First-principles data

Calculations on a 180° domain wall of (010) orientation in ZrO2 in its polar orthorhombic Pca2_1 structure (wall model: tetragonal pattern reversed, polar layers in register (local Pbca symmetry), ε_biaxial = -2% across the polar axis) with LDA on r²SCAN+rVV10 geometries (remark: not checked against measurements) yield a domain wall energy per unit area of -56.5 mJ/m² and a barrier for the whole wall to move one step with oxygen crossing the cation plane of 183.7 mJ/m².

With r2SCAN, we obtain for wurtzite MgSe, 180° domain wall, (11-20) wall plane (inversion domain wall, armchair type) (remark: not checked against measurements) a domain wall energy per unit area of 88.2 mJ/m², a domain-wall motion barrier per unit wall area of 96.2 mJ/m² and a difference in polarization between the domains on either side of the wall of 100.4 μC/cm2.

Calculations on wurtzite GaN, 180° domain wall, (11-20) wall plane (armchair 180° wall, a-lattice strained biaxially by +2%, ⊥ P_s) with LDA on r²SCAN+rVV10 geometries (remark: not checked against measurements) yield a domain wall energy per unit area of 356.2 mJ/m² and a domain-wall motion barrier per unit wall area of 278.3 mJ/m².

Calculations on a 180° domain wall of (100) orientation in HfO2 in its polar orthorhombic Pca2_1 structure (under a biaxial strain of -1% in the two directions perpendicular to the polar axis, with the tetragonal pattern kept and the polar layers in register) with LDA on r²SCAN+rVV10 geometries (remark: not checked against measurements) yield a domain wall energy per unit area of 283.2 mJ/m² and an energy barrier for collective wall migration by one step (O remains in its cation tetrahedron) of 104.0 mJ/m².

Calculations on a 180° domain wall of (110) orientation in Hf0.5Zr0.5O2 in its polar orthorhombic Pca2_1 structure (with the tetragonal pattern reversed and the polar layers shifted by half a cell, cations ordered in planes that alternate along c) with r2SCAN (remark: not checked against measurements) yield a domain wall energy per unit area of 746 mJ/m², an energy barrier for collective wall migration by one step (O remains in its cation tetrahedron) of 147.1 mJ/m² and a difference in polarization between the two sides of the wall, O staying in its cation tetrahedron of 103.7 μC/cm2.

With r2SCAN, we obtain for the 180° domain wall on (31-40) in wurtzite ZnO (an IDB* with a kink every 3½ cells, whose step moves those kinks, at -4% biaxial strain across the polar axis) (remark: not checked against measurements) a domain wall energy per unit area of 237.4 mJ/m², a domain-wall motion barrier per unit wall area of 107.9 mJ/m² and a difference in polarization between the domains on either side of the wall of 205.4 μC/cm2.

With r2SCAN, we obtain for wurtzite BN, 180° domain wall, (11-20) wall plane (armchair 180° wall, a-lattice strained biaxially by +4%, ⊥ P_s) (remark: not checked against measurements) a domain wall energy per unit area of 766.8 mJ/m², a domain-wall motion barrier per unit wall area of 931.3 mJ/m² and a difference in polarization between the domains on either side of the wall of 402.9 μC/cm2.

Calculations on wurtzite AlN, 180° domain wall, (10-10) wall plane (IDB* zigzag inversion domain boundary, +4% biaxial strain perpendicular to the c axis) with HSE06 on r²SCAN+rVV10 geometries (remark: not checked against measurements) yield a domain wall energy per unit area of 202 mJ/m² and a domain-wall motion barrier per unit wall area of 336.9 mJ/m².